With r²SCAN, we obtain for interstitial H in cubic Y2O3 (Ia-3) (charge -1, C3 symmetry) an average H–Y bond length over 4 bonds to the defect H of 2.307 Å and a total magnetic moment (spin contribution) of 0 Bohr magnetons.